Computed values

tetragonal BaZrN$_2$ (space group P4/nmm), Zr self-interstitial ($\mathrm{Zr_{i}}$), at the chemical potential limit most favorable to the defect; r2SCAN with HSE06 band edges (remark: further charges may be stable); defect formation energy at mid-gap: 0.17 eV
rhombohedral PbLu$_2$Br$_2$ (space group R-3m); r2SCAN+rVV10 shifted to the HSE06 gap; direct contribution to the absorption coefficient at 589 nm: 27 per μm
orthorhombic Ba$_3$AlSb$_3$ (space group Cmce); HSE06+SOC; S$_b$ (undoped, 600 K): 64 uV/K; S$_b$ (undoped, 900 K): 47 uV/K; thermopower S (undoped, c direction, 600 K): -5 uV/K
Nb2Co2Ga (space group P4/mbm); r2SCAN; energy change from the most favourable altermagnetic order to the most favourable competing order: 2.9 meV per magnetic atom
Au2TiSn (space group P4/mmm), 197Au Mössbauer spectrum; r2SCAN; QS(Au): 0.69 mm/s; gold electric field gradient (V$_{zz}$): 6.05 ×10²¹ V/m²; asymmetry parameter of the electric field gradient at Au: 0.65
triclinic ZnInGaTeSe$_3$ (space group P1); r2SCAN+rVV10; rms displacement of Zn along the a axis at 298 K: 0.119 Å; u$_{rms}$(Zn) along b at 298 K: 0.121 Å; rms displacement of Zn along c at 298 K: 0.118 Å; rms displacement of In along the a axis at 298 K: 0.111 Å; u$_{rms}$(In) along b at 298 K: 0.109 Å; rms displacement of In along c at 298 K: 0.112 Å
orthorhombic Zr$_2$Co$_3$ (space group Cmce); r2SCAN+SOC; magnetocrystalline anisotropy constant: 0.070 MJ/m³; anisotropy energy E$_{ani}$: 0.011 meV per magnetic atom
tetragonal Ti$_2$PdCu$_2$ (space group P4/nmm); r2SCAN; number of electrons outside the atoms per formula unit: 0.09
trigonal AcRhSbO$_6$ (space group P-31c); r2SCAN; centroid of the occupied Rh 4d PDOS (E$_{VBM}$ = 0): -3.13 eV; centroid of the occupied Ac 6d PDOS (E$_{VBM}$ = 0): -3.74 eV; centroid of the occupied Ac 5f PDOS (E$_{VBM}$ = 0): -3.14 eV
Zr3Ir2PdZnGa2 (space group #38), 193Ir Mössbauer spectrum; r2SCAN; QS(Ir): 6.11 mm/s; iridium electric field gradient (V$_{zz}$): 39.6 ×10²¹ V/m²; asymmetry parameter of the electric field gradient at Ir: 0.02
trigonal MgInGaF$_6$ (space group P312); r2SCAN; Mg root mean square displacement (1D RMSD) at 0 K: 0.055 Å; In root mean square displacement (1D RMSD) at 0 K: 0.057 Å; Ga root mean square displacement (1D RMSD) at 0 K: 0.043 Å; F root mean square displacement (1D RMSD) at 0 K: 0.067 Å
AlTaO4 (space group C2/m), W on Ta's site; r2SCAN with HSE06 band edges; unpaired electron count at charge -1: 2
UFe5Si3 (space group P4/mmm); r2SCAN; product of resistivity and electron mean free path along the least favourable axis: 14.1 ×10⁻¹⁶ Ω m²; spin polarisation of the current: 58 %
triclinic Fe$_3$(AsO$_4$)$_2$(O$_2$)$_4$ (space group P-1); r2SCAN+U; magnetization M: 0.00 μ_B/atom
tetragonal BaTiO$_3$ (space group P4mm), r²SCAN-relaxed geometry; G0W0@PBE; computed minimum direct band gap: 3.86 eV; vs lab value: smallest direct gap = 3.05 eV (298 K, optical absorption)
pre-perovskite PbTiO3 (space group #87), substitutional Ho impurity at the Pb site; r2SCAN with HSE06 band edges (remark: further charges may be stable; 4f levels left out); (1+/0) level's depth below the conduction band minimum: 0.11 eV
orthorhombic FeCo$_4$Pt$_5$ (space group Pmmm); r2SCAN; asymmetry parameter of the electric field gradient at Fe: 0.58
monoclinic Hf$_4$NiAuP$_2$ (space group Pm); r2SCAN; gold electric field gradient (V$_{zz}$): 28.1 ×10²¹ V/m²; asymmetry parameter of the electric field gradient at Au: 0.96
hexagonal Hf$_2$N$_2$Se (space group P6$_3$/mmc), valence-band holes; HSE06+SOC; maximum S²σ/τ at 300 K: 5.7 ×10¹⁰ W/(m K² s); maximum S²σ/τ at 600 K: 15 ×10¹⁰ W/(m K² s); maximum S²σ/τ at 900 K: 28 ×10¹⁰ W/(m K² s)
bismuth sulfide (100) on an aluminum arsenide (110) substrate; r2SCAN+rVV10 with HSE06 band edges; conduction-band offset (film minus the substrate): -1.69 eV
monoclinic NaSbF$_4$ (space group P2$_1$/c); r2SCAN+rVV10 and r2SCAN; e⁻ polaron eff. mass: 5.4 m₀
tetragonal Sc$_2$ZrAu$_2$ (space group P4/mbm); r2SCAN; gold electric field gradient (V$_{zz}$): 34.8 ×10²¹ V/m²; asymmetry parameter of the electric field gradient at Au: 0.18; Au quadrupolar coupling constant C$_Q$ (absolute value): 460 MHz; highest nuclear quadrupole resonance frequency of gold: 231 MHz
Mg2Ge2As3P (space group C2); r2SCAN; Mg root mean square displacement (1D RMSD) at 0 K: 0.061 Å; Ge root mean square displacement (1D RMSD) at 0 K: 0.042 Å; As root mean square displacement (1D RMSD) at 0 K: 0.043 Å; P root mean square displacement (1D RMSD) at 0 K: 0.051 Å
cubic SiAs$_4$Se$_8$ (space group F-43m), Se antisite on the As site (SeAs); HSE06; (1+/0) level relative to the valence band maximum: 0.63 eV; (1+/0) level's depth below the conduction band minimum: 0.40 eV; (0/1-) level relative to the valence band maximum: 0.78 eV; (0/1-) level's depth below the conduction band minimum: 0.25 eV